| Compound | Space group | Case | Theory | ΔHf [eV per atom] | observed |
|---|---|---|---|---|---|
| B4 magnesium sulphide | - | - | r2SCAN | -1.65 | MgS (Fm-3m): formation enthalpy -347 kJ/mol, or -1.8 eV/atom (298 K) |
| ScAg2In | Fm-3m, No. 225 | - | r2SCAN | -0.34 | - |
| KBa3Mg8(PO4)8 | P-1, No. 2 | - | r²SCAN0 | -2.88 | - |
| ZnBe3Si4N8 | P1, No. 1 | spin-restricted | r2SCAN | -1.26 | - |
| NiSb7As24Te48 | P1 | - | r²SCAN+rVV10 | -0.01 | - |
| Ru3Ir | Fm-3m, No. 225 | - | r2SCAN | 0.52 | - |
| ZrTaN | P4/nmm | - | r2SCAN | -1.28 | - |
| CaBi2Ta2O9 (calcium bismuth tantalate) | Cmc21, No. 36 | - | HSE06 | -2.43 | - |
| MoCoB2 | Pnma, No. 62 | spin-restricted | r2SCAN | -0.35 | - |
| Co2Ir | Cm, No. 8 | - | r2SCAN | 0.02 | - |
| RbYBr4 | C2/c, No. 15 | - | r²SCAN+rVV10 | -2.07 | - |
| Ca3Pd4As4 | Immm, No. 71 | - | r2SCAN | -0.96 | - |
| Tb2Ti2O7 | Fd-3m | - | r2SCAN | -3.67 | - |
| GdO(NO3) | Aem2 | - | r2SCAN | -1.76 | - |
| ZnTiNb2O8 | C2/c, No. 15 | - | r²SCAN+rVV10 | -2.88 | - |
| Ba7In2Se6F8 | C2/m, No. 12 | - | r2SCAN | -2.99 | - |